crystal  system  method  remark  log10 of the Co(0001)/SiO2 uptake rate ratio at 150 °C  log10 of the Co(0001)/SiO2 uptake rate ratio at 250 °C  log10 of the Co(0001)/SiO2 uptake rate ratio at 350 °C
clean Co(0001) compared with amorphous SiO2 with an OH density of 4.1 nm⁻²  initial uptake of HfCl4 after the inhibitor aniline (100 Pa; a full layer wherever it stays), precursor pressure at the surface 10 Pa  transition-state theory on optB88-vdW//r2SCAN+rVV10 (no better than guessing on published processes)  r2SCAN+rVV10 missed its lab check on sticking probabilities; first steps on ideal surfaces, not a film's selectivity; one patch of a glass that a learned potential made; the slab has a lower form; this approach missed its lab check on selectivity; uptake on Co(0001) may be too high  0.0  0.0  0.0